First-principles data

Task: estimate the PBE0-D3(BJ)//ωB97X-D3(BJ) result for the gas-phase dissociative ionization e⁻ + SiMe2(OSiMe3)2 → (CH3)3SiOSi(CH3)OSi(CH3)3 + CH3⁺ + 2 e⁻ (parent molecule: octamethyltrisiloxane) (remark: not checked against measurements).
Answer: thermodynamic energy threshold E_thr at 0 K 13.91 eV

Task: estimate the r2SCAN meta-GGA result for substitutional N at the O site in a-InGaZnO with In:Ga:Zn = 4:2:3 (where the host O had bonds of 1.94 Å to Zn and 2.12, 2.24 and 2.28 Å to In, Fermi level at the bottom of the conduction band, with respect to 1/2 N2 and 1/2 O2) (remark: a learned potential made the glass; not checked against measurements, and a related check on crystals missed; one site in one model).
Answer: energy of formation for charge state +1 5.42 eV and energy of formation for charge state -1 4.14 eV

Q: What does r2SCAN meta-GGA give for an O atom (neighbours In at 2.12 Å (which has 5 O), In at 2.16 Å (6 O), In at 2.18 Å (5 O), In at 2.24 Å (5 O)) in a-InZnO (In:Zn = 2:1) (defect-free quenched configuration #2) (remark: not checked against measurements; a learned potential made the glass)?
A: The initial-state ΔBE(O 1s) vs. the O mean in the defect-free film is 0.24 eV.

Q: What does RPBE//rev-vdW-DF2 give for the reaction SiCl2* → SiCl* + Cl* on Ni/Si-terminated NiSi(111) precovered with 3.5 Cl per nm² (in-plane cell area 1.16 nm²) (remark: not checked against measurements)?
A: The ΔE of reaction with adsorbates at infinite separation is -0.58 eV.

Q: What does r2SCAN meta-GGA give for titanium on the indium site with added hydrogen near the interface of a-HfO2 on a-In2O3 (a-In2O3 side of interface 1, d = 3.0 Å) (remark: one site in one model; this method missed its lab check)?
A: The d(O-H), q = +4 is 0.975 Å, the ω_e of the O-H stretch, charge state +4 is 3586 1/cm, the anharmonic O-H stretch wavenumber, charge state +4 is 3381 1/cm, the harmonic O–D stretching frequency, charge state +4 is 2611 1/cm and the anharmonic O-D stretch wavenumber at charge state +4 is 2502 1/cm.

Task: estimate the r2SCAN meta-GGA result for C on O's site next to interstitial H in HfZrO4 (Pc) (an ordered alloy, in its lowest form at each charge) (remark: not checked against measurements).
Answer: minimum principal component of the elastic dipole tensor, charge state -3, Fermi level at the valence band maximum (positive for expansion) 5.5 eV, elastic dipole tensor, middle principal component, q = -3, E_F at VBM, positive if the defect expands the lattice 18.2 eV and highest principal component of the elastic dipole tensor, P_max (charge state -3, Fermi level at the valence band maximum, positive for expansion of the host) 24.8 eV

Task: estimate the transition-state theory on rev-vdW-DF2//r²SCAN+rVV10 result for the reaction O-[C4H13NSi]* + HfCl4 → O-HfCl3* + [C4H13NSi]Cl at a full inhibitor layer of bis(dimethylamino)dimethylsilane (bound by SiMe2(NMe2)2 + 2 H* → SiC4H13N* + C2H7N; 2.0 per nm²), less one molecule per cell, on a-WO3 with 4.1 OH/nm² (W native oxide model) (1.46 nm² periodic slab, gas held at 10 Pa) (remark: not checked against measurements; an upper limit; one patch of a glass that a learned potential made; the product isn't quite the equation's; with estimated vibrations).
Answer: log10 k_fwd (k_fwd in s⁻¹, adsorbed reactant) at 250 °C -17.6

Task: estimate the r²SCAN+rVV10 result for HfO2 (polar orthorhombic, No. 29) doped with Al and Nb on 6.25% and 6.25% of the cation sites respectively (film orientation (001), biaxial strain 0%, alloy model: one Hf28Al2Nb2O64 SQS, domain state: single, tensor axes: 1 = long axis, 3 = P direction from the fluorite reference) (remark: not checked against measurements).
Answer: elastic stiffness constant C44 92 GPa, elastic stiffness constant C55 83 GPa and elastic stiffness constant C66 125 GPa